Simulation summary

Cr-site Sb in CrMnPd$_{6}$ (#123) (substitution level 1/4) was studied in N12 (remark: doubtful: it includes the strain energy of another functional's geometry), where its energy of substitution equals -2.14 eV.
Ag$_{4}$CdGe$_{2}$S$_{7}$ (#9) was studied in PBE0, where its calculated largest spacing between adjacent energy levels near the Fermi level equals 2.566 eV and its calculated HOMO-LUMO gap equals 2.566 eV.